Relaxed structures from a DFT study of the reaction Ni(iPr-dad)2* → Ni(iPr-dad)* + iPr-dad* on Al/Ni-terminated NiAl(110) precovered with 12.2 Al per nm²

They can include metastable forms and reference structures, such as a clean host or a free molecule. Learned potentials proposed many of the starting structures, and made any amorphous part.

A slab (Al76Ni56), relaxed in rev-vdW-DF2 with the first 56 atoms held:
132
Lattice="14.112 0 0 -4.704 11.6418 0 0 0 30" pbc="T T F"
Ni 0 0 6
Ni 7.056 0 6
Al 4.704 0.832 6
Al 11.76 0.832 6
Ni 2.352 1.663 6
Ni 9.408 1.663 6
Al 0 2.495 6
Al 7.056 2.495 6
Ni 4.704 3.326 6
Ni 11.76 3.326 6
Al 2.352 4.158 6
Al 9.408 4.158 6
Ni 0 4.989 6
Ni 7.056 4.989 6
Al -2.352 5.821 6
Al 4.704 5.821 6
Ni 2.352 6.652 6
Ni 9.408 6.652 6
Al 0 7.484 6
Al 7.056 7.484 6
Ni -2.352 8.316 6
Ni 4.704 8.316 6
Al 2.352 9.147 6
Al 9.408 9.147 6
Ni 0 9.979 6
Ni 7.056 9.979 6
Al -2.352 10.81 6
Al 4.704 10.81 6
Ni 3.528 0 8.037
Ni 10.584 0 8.037
Al 1.176 0.832 8.037
Al 8.232 0.832 8.037
Ni 5.88 1.663 8.037
Ni 12.936 1.663 8.037
Al 3.528 2.495 8.037
Al 10.584 2.495 8.037
Ni 1.176 3.326 8.037
Ni 8.232 3.326 8.037
Al -1.176 4.158 8.037
Al 5.88 4.158 8.037
Ni 3.528 4.989 8.037
Ni 10.584 4.989 8.037
Al 1.176 5.821 8.037
Al 8.232 5.821 8.037
Ni -1.176 6.652 8.037
Ni 5.88 6.652 8.037
Al 3.528 7.484 8.037
Al 10.584 7.484 8.037
Ni 1.176 8.316 8.037
Ni 8.232 8.316 8.037
Al -1.176 9.147 8.037
Al 5.88 9.147 8.037
Ni -3.528 9.979 8.037
Ni 3.528 9.979 8.037
Al 1.176 10.81 8.037
Al 8.232 10.81 8.037
Ni -0.002 0.005 10.043
Ni 9.417 1.693 10.002
Ni 11.77 3.322 10.02
Ni -0.01 4.993 10.02
Ni 2.343 6.623 10.002
Ni -2.349 8.311 10.043
Ni 4.7 8.34 10.031
Al 9.396 9.134 10.039
Al -2.34 10.823 10.039
Ni 2.356 11.618 10.031
Al 11.76 0.825 10.12
Al 4.72 0.852 10.08
Ni 2.369 1.677 10.056
Al 0.011 2.492 10.115
Al 7.044 2.493 10.086
Ni 4.705 3.349 10.096
Al 2.35 4.144 10.107
Al 9.41 4.172 10.107
Ni 7.055 4.967 10.096
Al 4.716 5.822 10.086
Al 11.749 5.824 10.115
Ni 9.391 6.638 10.056
Al 0 7.49 10.12
Al 7.04 7.463 10.08
Al 2.323 9.128 10.081
Ni 0.007 9.992 10.052
Ni 7.049 9.965 10.052
Al 4.733 10.829 10.081
Al 8.273 0.828 11.984
Al 10.587 2.49 12.018
Al -1.176 4.158 12.016
Al 1.173 5.826 12.017
Al 3.487 7.487 11.984
Ni -3.528 9.979 12
Ni 3.528 9.979 12.032
Ni 3.532 0.003 12.065
Al 1.186 0.84 12.059
Ni 8.185 3.313 12.136
Ni 3.575 5.003 12.136
Al 10.574 7.476 12.059
Ni 8.229 8.312 12.065
Al 5.838 9.115 12.123
Al -1.174 9.153 12.051
Al 1.218 10.843 12.123
Al 8.23 10.805 12.051
Ni 5.864 1.681 12.188
Al 3.555 2.524 12.158
Al 5.88 4.158 12.233
Al 8.205 5.792 12.158
Ni 5.896 6.634 12.188
Ni 12.956 1.638 12.259
Ni 1.221 3.304 12.291
Ni 10.539 5.012 12.291
Ni -1.197 6.677 12.26
Ni 1.147 8.39 12.325
Ni 5.909 11.567 12.325
Al 9.438 9.187 14.082
Al -2.382 10.771 14.082
Al 4.728 0.826 14.241
Al 7.337 1.949 14.199
Al 9.527 3.639 14.239
Al 2.233 4.677 14.239
Al 4.423 6.366 14.199
Al 7.031 7.491 14.241
Al 2.88 8.797 14.22
Al 4.176 11.16 14.22
Al 11.303 1.428 14.344
Al -0.338 3.082 14.33
Al -2.014 5.234 14.33
Al 0.458 6.888 14.344
Al 13.853 0.352 14.451
Al -2.093 7.964 14.451
Al 0.182 9.675 14.497
Al 6.874 10.283 14.497
Al 2.156 1.894 14.551
Al 9.603 6.422 14.551
